We ran DFT-r2SCAN on LaCu6In6 (Immm) and found that its energy of formation is -0.20 eV per atom.

When IrZnIn<sub>4</sub> (I4/mcm, tetragonal) is calculated with DFT-r2SCAN, the absorption of a small sphere in water (400 to 700 nm) is 12 μm²/μm³ and the absorption of a small sphere in water (700 to 1350 nm) is 6.4 μm²/μm³.

We ran DFT-r2SCAN on Gd<sub>5</sub>Sn<sub>3</sub> (P6<sub>3</sub>/mcm, hexagonal) and found that its mean Bader basin volume (Gd) is 22.7 Å³ and its mean Bader basin volume (Sn) is 41.4 Å³.

When ScMn<sub>3</sub>Rh<sub>3</sub>P<sub>4</sub> (P-6m2, hexagonal) is calculated with DFT-r2SCAN, the nearest neighbours (Rh–P) is 2.30 Å, the nearest neighbours (Mn–P) is 2.50 Å and the nearest neighbours (Sc–P) is 2.82 Å.

We ran DFT-r2SCAN on LiPdGaO<sub>4</sub> (Imma, orthorhombic) and found that its energy above hull is 0.0 meV/atom, its cohesive energy is 4.36 eV/atom and its density is 5.57 g/cm³.

When KPb<sub>2</sub>SbCl<sub>8</sub> (P2/m, monoclinic) is calculated with r2SCAN+rVV10 shifted to the HSE06 gap, the onset of direct absorption at 1 per μm is 3.51 eV, the theoretical onset above band gap is 0.41 eV, the onset of direct absorption at 10 per μm is 3.62 eV, the direct absorption at 589 nm is 0.00 per μm and the efficiency of an ideal solar cell 0.5 μm thick by direct absorption is 1.0 %.

We ran r2SCAN+rVV10 on Rb<sub>2</sub>NaAlAs<sub>2</sub> (Ibam, orthorhombic) and found that its field gradient Vzz (Rb) is -2.89 ×10²¹ V/m², its field gradient's asymmetry (Rb) is 0.36, its quadrupole coupling size (Rb) is 9.32 MHz, its highest NQR line (Rb) is 4.76 MHz, its field gradient Vzz (Na) is 1.17 ×10²¹ V/m² and its field gradient's asymmetry (Na) is 0.55.

When K<sub>3</sub>YNp<sub>2</sub>Te<sub>6</sub> (C2/m, monoclinic) is calculated with r2SCAN+rVV10, the distance to the next valence band of its spin is 0.10 eV.

When Cs<sub>2</sub>BaNpO<sub>5</sub> (Immm, orthorhombic) is calculated with r2SCAN+U, the nearest neighbours (Np–O) is 2.03 Å, the nearest neighbours (Ba–O) is 3.02 Å and the nearest neighbours (Cs–O) is 3.04 Å.

When W<sub>6</sub>Mo<sub>5</sub>Cr (P-1, triclinic) is calculated with DFT-r2SCAN, the energy of formation is 0.05 eV per atom.

When Nb<sub>6</sub>FePt (Pm-3, cubic) is calculated with r2SCAN + spin-orbit coupling, the orbital moments (spins along a, Fe) is 0.055 μB.

We ran DFT-HSE06 on monoclinic MnAlTeO₆ (No. 15) and found that its theoretical band gap is 2.33 eV.

When Fr<sub>4</sub>FeSbCl<sub>12</sub> (P4/mmm, tetragonal) is calculated with r2SCAN+U+rVV10, the quadrupole coupling size (Sb) is 6.42 MHz and the highest NQR line (Sb) is 1.93 MHz.

When LaPt3B (P4mm) is calculated with DFT-r2SCAN, the nearest neighbours (Pt–B) is 2.13 Å and the nearest neighbours (La–Pt) is 2.92 Å.

We ran DFT-r2SCAN on Ta<sub>5</sub>Si<sub>3</sub>N (P6<sub>3</sub>/mcm, hexagonal) and found that its absorption of a small sphere in water (400 to 700 nm) is 14 μm²/μm³ and its absorption of a small sphere in water (700 to 1350 nm) is 4.0 μm²/μm³.

We ran DFT-r2SCAN on TaVMo2 (P4/mmm) and found that its colour CIELAB (L*) is 80, its colour CIELAB (a*) is -1, its colour CIELAB (b*) is 0.00 and its colour CIELAB (C*) is 1.

When YNiAl2 (Cmmm) is calculated with DFT-r2SCAN, the volume is 18.4 Å³ per atom.

We ran DFT-r2SCAN on YFeCoP<sub>2</sub> (I-4m2, tetragonal) and found that its log moment slope with log volume is 2.81 and its hydrostatic bulk modulus is 132 GPa.

We ran r2SCAN+rVV10 on CsYSnCl6 (P312) and found that its nearest neighbours (Y–Cl) is 2.64 Å, its nearest neighbours (Sn–Cl) is 2.83 Å and its nearest neighbours (Cs–Cl) is 3.43 Å.

When Ba<sub>6</sub>Co<sub>5</sub>O<sub>15</sub> (P1, triclinic) is calculated with DFT-HSE06, the sizes of the largest moments within atomic spheres (Co) is 2.98 μB and the sizes of the largest moments within atomic spheres (O) is 0.23 μB.

When Sr<sub>3</sub>Cu<sub>2</sub>In<sub>7</sub> (R-3m, rhombohedral) is calculated with DFT-r2SCAN, the permittivity at 633 nm (ε1) is -11 and the permittivity at 633 nm (ε2) is 17.

We ran DFT-r2SCAN on LaPd<sub>4</sub>Sb (Cmmm, orthorhombic) and found that its field gradient Vzz (La) is 9.56 ×10²¹ V/m², its field gradient's asymmetry (La) is 0.22, its quadrupole coupling size (La) is 47.6 MHz, its highest NQR line (La) is 10.2 MHz, its field gradient Vzz (Sb) is -5.33 ×10²¹ V/m² and its field gradient's asymmetry (Sb) is 0.65.

When Ag<sub>4</sub>AuSe<sub>2</sub> (Cc, monoclinic) is calculated with DFT-r2SCAN, the mean Bader basin volume (Ag) is 18.2 Å³, the mean Bader basin volume (Au) is 20.9 Å³ and the mean Bader basin volume (Se) is 24.1 Å³.

We ran r2SCAN+U on LiAc<sub>2</sub>MnO<sub>6</sub> (Fm-3m, cubic) and found that its sizes of spin moments (with spin-orbit coupling, Mn) is 2.54 μB, its sizes of spin moments (with spin-orbit coupling, O) is 0.14 μB and its net spin moment (with spin-orbit coupling) is 2.06 μB per formula unit.